Calculated properties

| Compound | Space group | System | Method | Mean outward shift of the defect site's first shell of neighbours [Å] | Largest shift of a host atom [Å] |
|---|---|---|---|---|---|
| Hf2ZrCo4Si4 | Immm, #71 | neutral point defect Si_Co, simulation box of 33 atoms | r²SCAN | 0.028 | 0.185 |
| NbRhSi | Pnma, #62 | neutral point defect Vac_Rh, simulation box of 24 atoms | r²SCAN | -0.103 | 0.132 |
| NbFeB4 | P6/mmm, #191 | neutral point defect Vac_Fe, simulation box of 24 atoms | r²SCAN | -0.012 | 0.032 |
| CsSc3Cu2Te6 | C2/m, #12 | neutral point defect Vac_Cu, simulation box of 36 atoms | r²SCAN | -0.019 | 0.162 |
| GaAlSb2 | C222, #21 | neutral point defect Vac_Sb (site 1 of 2), simulation box of 24 atoms | r²SCAN | -0.189 | 0.663 |
| Sc4BiTe2Se | P2/m, #10 | neutral point defect Bi_Sc (next to 2 Bi, 1 Se and 3 Te), simulation box of 32 atoms | r²SCAN | 0.194 | 0.901 |
| BaSrSiO4 | P21/m, #11 | neutral point defect Vac_Ba, simulation box of 28 atoms | r²SCAN | 0.126 | 0.294 |
| AgIn | P6/mmm, #191 | neutral point defect Vac_In (site 1 of 2), simulation box of 36 atoms | r²SCAN | -0.027 | 0.034 |
| Y3Pt8Cu | Cm, #8 | neutral point defect Cu_Pt (site 1 of 4), simulation box of 36 atoms | GGA-PBEsol | -0.082 | 0.288 |
| BaMg2LaCo | P4/mmm, #123 | neutral point defect La_Mg, simulation box of 30 atoms | r²SCAN | -0.149 | 0.170 |
| Ba2SrB2O6 | C2/m | neutral B vacancy, 33-atom cell | r²SCAN | -0.066 | 0.252 |
| Cs2ZrO3 | Cmcm, #63 | neutral point defect Vac_O (6-fold site), simulation box of 36 atoms | GGA-PBEsol | 0.083 | 0.156 |
| Ta2NbMoS8 | Pmm2, #25 | neutral point defect Vac_S (next to 1 Nb and 2 Ta), simulation box of 24 atoms | r²SCAN+D3(BJ) | 0.147 | 0.402 |
| Ti3ZnN2 | P63/mmc, #194 | neutral point defect Vac_N, simulation box of 48 atoms | r²SCAN | 0.056 | 0.059 |
| TiTa3V8 | P3m1, #156 | neutral point defect Va_V (site 2 of 4), simulation box of 36 atoms | r²SCAN | -0.180 | 0.193 |
| BaAuZn2Ge | I4mm, #107 | neutral point defect Vac_Zn, simulation box of 25 atoms | r²SCAN | 0.094 | 0.250 |